{"compound": "GaP (gallium monophosphide)", "system": "point defect P_Ga, net spin 0 μB at charge 0 and 1 μB at charge -1", "method": "HISS", "remark": "such values missed their lab check", "relaxation energy (charge 0, from the geometry of charge -1) [eV]": 0.35, "Huang Rhys factor (charge 0, from the geometry of charge -1)": 13, "effective phonon energy (charge 0, along the 0/-1 configuration coordinate) [meV]": 27, "relaxation energy (charge -1, from the geometry of charge 0) [eV]": 0.30, "Huang Rhys factor (charge -1, from the geometry of charge 0)": 11, "effective phonon energy (charge -1, along the 0/-1 configuration coordinate) [meV]": 26}
{"compound": "tetragonal rutile tin(IV) oxide", "system": "point defect C_O, net spin 1 μB at charge +3 and 0 μB at charge +2", "method": "hybrid DFT (HSE06)", "remark": "it has rearranged away from the named sites; the same atoms are lower as another defect; from an extrapolated curve; such values missed their lab check", "relaxation energy (charge +2, from the geometry of charge +3) [eV]": 1.53}
{"compound": "cubic Y2O3", "space_group": "Ia-3", "system": "Co on Y's site, on the Y site with 6 O neighbours at a mean 2.28 Å, net spin 3 μB at charge -1 and 2 μB at charge -2, in a metastable form at charge -1", "method": "hybrid DFT (HSE06)", "remark": "such values missed their lab check", "relaxation energy (charge -1, from the geometry of charge -2) [eV]": 1.48, "relaxation energy (charge -2, from the geometry of charge -1) [eV]": 1.56}
{"compound": "Si (elemental silicon)", "system": "(Pt_Si–Bi_Si) defect complex, net spin 0 μB at charge +1 and 1 μB at charge 0", "method": "HISS", "remark": "the spin is unsure; such values missed their lab check", "relaxation energy (charge +1, from the geometry of charge 0) [eV]": 0.29, "relaxation energy (charge 0, from the geometry of charge +1) [eV]": 0.19}
{"compound": "C", "space_group": "Fd-3m", "system": "As on C's site next to interstitial H, net spin 1 μB at charge +1 and 0 μB at charge 0, in a metastable form at charge +1", "method": "DFT (r2SCAN)", "remark": "the pair isn't bound at some charges; such values missed their lab check", "relaxation energy (charge +1, from the geometry of charge 0) [eV]": 0.38, "Huang Rhys factor (charge +1, from the geometry of charge 0)": 6.7, "effective phonon energy (charge +1, along the +1/0 configuration coordinate) [meV]": 56, "relaxation energy (charge 0, from the geometry of charge +1) [eV]": 0.47, "Huang Rhys factor (charge 0, from the geometry of charge +1)": 6.3, "effective phonon energy (charge 0, along the +1/0 configuration coordinate) [meV]": 75}
{"compound": "GaAs (gallium monoarsenide)", "system": "(V_Ga–Te_As) defect complex, net spin 1 μB at charge -1 and 0 μB at charge -2", "method": "DFT (r2SCAN)", "remark": "depends on the cell's size; such values missed their lab check", "relaxation energy (charge -1, from the geometry of charge -2) [eV]": 0.08, "Huang Rhys factor (charge -1, from the geometry of charge -2)": 5.6, "effective phonon energy (charge -1, along the -1/-2 configuration coordinate) [meV]": 12, "relaxation energy (charge -2, from the geometry of charge -1) [eV]": 0.10, "Huang Rhys factor (charge -2, from the geometry of charge -1)": 6.8, "effective phonon energy (charge -2, along the -1/-2 configuration coordinate) [meV]": 14}
{"compound": "beta-Si3N4", "space_group": "P63/m", "system": "Tc on Si's site, net spin 1 μB at charge 0 and 0 μB at charge -1", "method": "DFT (r2SCAN)", "remark": "such values missed their lab check", "relaxation energy (charge 0, from the geometry of charge -1) [eV]": 0.63, "Huang Rhys factor (charge 0, from the geometry of charge -1)": 12, "effective phonon energy (charge 0, along the 0/-1 configuration coordinate) [meV]": 43, "relaxation energy (charge -1, from the geometry of charge 0) [eV]": 0.64, "Huang Rhys factor (charge -1, from the geometry of charge 0)": 12, "effective phonon energy (charge -1, along the 0/-1 configuration coordinate) [meV]": 44}
{"compound": "GaN (gallium mononitride)", "system": "(Sc_Ga–Li_Ga) defect complex, net spin 1 μB at charge -1 and 0 μB at charge -2", "method": "DD-r²SCAN", "remark": "such values missed their lab check", "relaxation energy (charge -1, from the geometry of charge -2) [eV]": 0.63, "Huang Rhys factor (charge -1, from the geometry of charge -2)": 15, "effective phonon energy (charge -1, along the -1/-2 configuration coordinate) [meV]": 37, "relaxation energy (charge -2, from the geometry of charge -1) [eV]": 0.81, "Huang Rhys factor (charge -2, from the geometry of charge -1)": 17, "effective phonon energy (charge -2, along the -1/-2 configuration coordinate) [meV]": 44}
{"compound": "sinoite (disilicon dinitride oxide)", "system": "point defect Mn_Si, net spin 3 μB at charge 0 and 4 μB at charge -1", "method": "DFT (r2SCAN)", "remark": "such values missed their lab check", "relaxation energy (charge 0, from the geometry of charge -1) [eV]": 0.86, "Huang Rhys factor (charge 0, from the geometry of charge -1)": 14, "effective phonon energy (charge 0, along the 0/-1 configuration coordinate) [meV]": 51, "relaxation energy (charge -1, from the geometry of charge 0) [eV]": 0.92, "Huang Rhys factor (charge -1, from the geometry of charge 0)": 16, "effective phonon energy (charge -1, along the 0/-1 configuration coordinate) [meV]": 50}
{"compound": "hexagonal La2O3", "space_group": "P-3m1", "system": "Si on La's site, net spin 1 μB at charge 0 and 0 μB at charge -1, in a metastable form at charge -1", "method": "DD-r²SCAN", "remark": "one charge is never the lowest (negative U); depends on the cell's size; such values missed their lab check", "relaxation energy (charge 0, from the geometry of charge -1) [eV]": 0.76, "Huang Rhys factor (charge 0, from the geometry of charge -1)": 23, "effective phonon energy (charge 0, along the 0/-1 configuration coordinate) [meV]": 25, "relaxation energy (charge -1, from the geometry of charge 0) [eV]": 0.66, "Huang Rhys factor (charge -1, from the geometry of charge 0)": 19, "effective phonon energy (charge -1, along the 0/-1 configuration coordinate) [meV]": 25}
{"compound": "ordered Hf0.5Zr0.5O2", "space_group": "Pc", "system": "(V_O–Sc_Hf) defect complex, on the O site with 2 Hf + 2 Zr neighbours at a mean 2.19 Å, net spin 1 μB at charge 0 and 0 μB at charge -1, in a metastable form at charge 0", "method": "hybrid DFT (HSE06)", "remark": "such values missed their lab check", "relaxation energy (charge 0, from the geometry of charge -1) [eV]": 0.94, "Huang Rhys factor (charge 0, from the geometry of charge -1)": 25, "effective phonon energy (charge 0, along the 0/-1 configuration coordinate) [meV]": 31, "relaxation energy (charge -1, from the geometry of charge 0) [eV]": 0.90, "Huang Rhys factor (charge -1, from the geometry of charge 0)": 24, "effective phonon energy (charge -1, along the 0/-1 configuration coordinate) [meV]": 31}
{"compound": "alpha-quartz silicon(IV) oxide", "system": "(H_i–C_Si) defect complex, net spin 0 μB at charge +1 and 1 μB at charge 0, in a metastable form at charge 0", "method": "DFT (r2SCAN)", "remark": "one charge is never the lowest (negative U); such values missed their lab check", "relaxation energy (charge +1, from the geometry of charge 0) [eV]": 2.67, "relaxation energy (charge 0, from the geometry of charge +1) [eV]": 1.94}
{"compound": "monoclinic gallium sesquioxide", "system": "point defect Mo_Ga, on the Ga site with 6 O neighbours at a mean 2.00 Å, net spin 2 μB at charge +1 and 3 μB at charge 0", "method": "DFT (r2SCAN)", "remark": "such values missed their lab check", "relaxation energy (charge +1, from the geometry of charge 0) [eV]": 0.91, "Huang Rhys factor (charge +1, from the geometry of charge 0)": 16, "effective phonon energy (charge +1, along the +1/0 configuration coordinate) [meV]": 51, "relaxation energy (charge 0, from the geometry of charge +1) [eV]": 0.89, "Huang Rhys factor (charge 0, from the geometry of charge +1)": 16, "effective phonon energy (charge 0, along the +1/0 configuration coordinate) [meV]": 49}
{"compound": "α-aluminum(III) oxide", "system": "point defect Mo_Al, net spin 0 μB at charge -3 and 1 μB at charge -4, in a metastable form at charge -3", "method": "DFT (r2SCAN)", "remark": "a lower electronic state was found; an unsure charge correction; such values missed their lab check", "relaxation energy (charge -3, from the geometry of charge -4) [eV]": 1.05, "Huang Rhys factor (charge -3, from the geometry of charge -4)": 14, "effective phonon energy (charge -3, along the -3/-4 configuration coordinate) [meV]": 64, "relaxation energy (charge -4, from the geometry of charge -3) [eV]": 1.05, "Huang Rhys factor (charge -4, from the geometry of charge -3)": 14, "effective phonon energy (charge -4, along the -3/-4 configuration coordinate) [meV]": 64}
{"compound": "h-boron nitride", "system": "point defect Al_B, net spin 1 μB at charge -1 and 0 μB at charge -2", "method": "DFT (r2SCAN)", "remark": "one charge is never the lowest (negative U); such values missed their lab check", "relaxation energy (charge -1, from the geometry of charge -2) [eV]": 1.04, "Huang Rhys factor (charge -1, from the geometry of charge -2)": 23, "effective phonon energy (charge -1, along the -1/-2 configuration coordinate) [meV]": 41, "relaxation energy (charge -2, from the geometry of charge -1) [eV]": 0.93, "Huang Rhys factor (charge -2, from the geometry of charge -1)": 18, "effective phonon energy (charge -2, along the -1/-2 configuration coordinate) [meV]": 46}
{"compound": "MgO (magnesium monoxide)", "system": "point defect Co_Mg, net spin 0 μB at charge +1 and 1 μB at charge 0, in a metastable form at charge 0", "method": "DFT (r2SCAN)", "remark": "the spin is unsure; a lower electronic state was found; such values missed their lab check", "relaxation energy (charge +1, from the geometry of charge 0) [eV]": 1.39, "Huang Rhys factor (charge +1, from the geometry of charge 0)": 19, "effective phonon energy (charge +1, along the +1/0 configuration coordinate) [meV]": 66, "relaxation energy (charge 0, from the geometry of charge +1) [eV]": 1.53, "Huang Rhys factor (charge 0, from the geometry of charge +1)": 21, "effective phonon energy (charge 0, along the +1/0 configuration coordinate) [meV]": 68}